We ran r2SCAN on the (100) surface of AuTlS2 (P4/mbm) (3.7 Å film) and found that its electron affinity is 4.6 eV. We ran HISS on Hg3 S1 Te2(010) (#36) (film 11.5 angstroms in thickness) and found that its electron affinity is 4.4 eV. When As2 Na1 Pb2 Rb1(11-20) (#156) (film 6.4 angstroms in thickness) is calculated with HISS, the electron affinity is 3.1 eV. We ran r2SCAN+rVV10 on Lu1 S3 Y1(110) (#63) (film 3.6 angstroms in thickness) and found that its electron affinity is 4.5 eV. When Mg1 Te1(010) (#59) (film 14.0 angstroms in thickness) is calculated with HSE06, the electron affinity is 3.0 eV. We ran PBEsol on ordered Ga0.8Al0.2P(11-20) (#160) (film 7.7 angstroms in thickness) and found that its electron affinity is 4.3 eV. We ran HISS on F2 O4 Pb2 Se1(110) (#15) (film 8.7 angstroms in thickness) and found that its electron affinity is 1.6 eV. We ran HSEsol on Al1 Nb1 O4(110) (#15) (film 8.6 angstroms in thickness) and found that its electron affinity is 3.5 eV. We ran HISS+SOC on a nanosheet of Ge1 Te4 Ti1 (#36) (1 monolayer) and found that its electron affinity is 3.9 eV. When the (010) surface of MgCuInTe3 (Cm) (6.6 Å film) is calculated with LDA, the electron affinity is 4.2 eV. We ran PBEsol on Ba2 Cu2 Se5 Th1(010) (#12) (film 4.2 angstroms in thickness) and found that its electron affinity is 2.7 eV. We ran HISS on the (110) surface of Ba3ZnN2O (P4/mmm) (8.6 Å film) and found that its electron affinity is 1.3 eV.